Simulation summary

Formula & Symmetry & System & Method & Result \\
\hline
C$_{3}$Si$_{2}$ & No. 141 & - & GFN1-xTB (tight binding) & lowest ω$_{opt}$(Γ) (< 0 if imaginary) 55.13 cm^-1 \\
Ruddlesden-Popper Ba2SnO4 & I4/mmm & +4.5% uniaxial strain along [100] & r2SCAN meta-GGA & lowest ω$_{opt}$(Γ) (< 0 if imaginary) 83.30 cm^-1; average lattice thermal conductivity at 300 K 4.409 W/(m·K); κ$_{L}$ perpendicular to c at 300 K 4.619 W/(m·K); κ$_{L}$ along the c axis at 300 K 3.990 W/(m·K); isotropic average of the lattice thermal conductivity tensor at 300 K in the absence of isotopic disorder 4.426 W/(m·K) \\
Al$_{2}$CuTi & No. 44 & lattice parameters set to CoCuAl$_{2}$ values & HSEsol & lowest ω$_{opt}$(Γ) (< 0 if imaginary) 208.8 cm^-1 \\
GaIn$_{3}$PSb$_{3}$ & No. 6 & +1.5% shear, axes [001] and [010] & SevenNet-l3i5 (machine-learned potential) & lowest ω$_{opt}$(Γ) (< 0 if imaginary) 29.98 cm^-1 \\